The (1 1 0) surface of TaPt (P4/mmm) (17.8 Å film) was studied in r²SCAN+SOC, where its E<sub>surf</sub> equals 2.8 J m-2.